With GW (G0W0@r2SCAN), we obtain for Ba$_{2}$O$_{8}$SrTa$_{2}$ (R$\bar{3}$m) (on the lattice of Ba2SrV2O8) a calculated smallest direct gap of 6.360 eV.
With DD-r2SCANH, we obtain for CsNa2VO4 (I-42m) a calculated smallest direct gap of 7.306 eV.